1. VAl4O7 in Cmcm, no. 63, neutral missing O atom (site 3 of 3), 24-atom simulation cell: r2SCAN+D3(BJ)-ATM net spin moment of the cell 6 μB, largest spin moment on one atom 2.433 μB